First-principles data

Within r2SCAN+rVV10, Pd$_{5}$Te$_{8}$Se$_{2}$ [No. 8] is found to have a Pd 4d orbital occupancy per atom of 9.1, an occupied Pd 4d band centre relative to E$_{F}$ of -3.84 eV, a Te 5s orbital occupancy per atom of 1.9, an occupied Te 5s band centre relative to E$_{F}$ of -11.71 eV, a Te 5p orbital occupancy per atom of 4.1 and an occupied Te 5p band centre relative to E$_{F}$ of -3.54 eV.

La$_{3}$Pt$_{2}$Au$_{3}$ [No. 63] was studied in DFT-r2SCAN, where its reflectance dip wavelength equals 510 nm and its reflectance R(λ$_{dip}$) equals 40 %.

Within DFT-r2SCAN, HfTa$_{2}$B$_{6}$ [No. 191] is found to have a C$_{11}$ of 624 GPa, a C$_{12}$ of 120 GPa, a C$_{13}$ of 183 GPa, a C$_{33}$ of 454 GPa and a C$_{44}$ of 245 GPa.

CsCuBrF$_{2}$ [No. 63] was studied in DFT-r2SCAN, where its E_above_hull equals 53 meV/atom, its atomisation energy per atom equals 3.42 eV/atom and its crystallographic density D$_{x}$ equals 4.81 g/cm3.

Within r2SCAN+rVV10 shifted to the HSE06 gap, Cs2PtBr2F4 [I4/mmm] is found to have a calculated offset of the absorption onset above the band gap of 0.94 eV, a direct absorption onset at α = 10 μm⁻¹ of 3.65 eV, a linear absorption coefficient (direct transitions, 589 nm) of 0.00 per μm and an ideal solar cell efficiency for a 0.5 μm thick absorber with direct absorption only of 1.8 %.

WRhPt [No. 107] was studied in DFT-r2SCAN, where its bare Drude plasma energy equals 6.65 eV, its smallest principal value of unscreened ħω_p equals 3.73 eV, its lowest plasmon frequency equals 13.70 eV, its LSPR quality factor −ε′/ε″ (λ = 633 nm) equals 0.50, its solar absorptance α$_{s}$ (opaque) equals 29 % and its visible light transmittance of a 10 nm film equals 14 %.

Within DFT-r2SCAN, Y$_{8}$Ru [No. 189] is found to have a maximum ρλ over the transport axes of 80.1 ×10⁻¹⁶ Ω m².

C17H11Br2NO2 [P-1] was studied in r2SCAN+rVV10, where its average Bader volume per C atom equals 10.0 Å^3, its average Bader volume per H atom equals 6.1 Å^3, its average Bader volume per O atom equals 17.8 Å^3, its average Bader volume per N atom equals 11.5 Å^3 and its average Bader volume per Br atom equals 33.4 Å^3.

high-temperature monoclinic BiPO$_{4}$ was studied in DFT-r2SCAN, where its electron effective mass along a direction 6° from the reciprocal axis c* equals 0.44 m0, its electron mass 6° off the a-axis equals 0.63 m0 and its electron effective mass along b equals 1.5 m0.

Within DFT-r2SCAN, LaNiCu [No. 187] is found to have a distance between the nearest nickel and copper atoms of 2.41 Å and a distance between the nearest lanthanum and copper atoms of 3.11 Å.

Cs3CeU2S6 [C2/m] was studied in DFT-HSE06, where its calculated band gap equals 0.9 eV.

Ag2Ga2Bi [P4/mbm] was studied in DFT-r2SCAN, where its absorption cross section per particle volume (C$_{abs}$/V) for a small sphere immersed in water, 400 to 700 nm equals 8.0 μm²/μm³ and its absorption cross section per particle volume (C$_{abs}$/V) for a small sphere immersed in water, 700 to 1350 nm equals 1.9 μm²/μm³.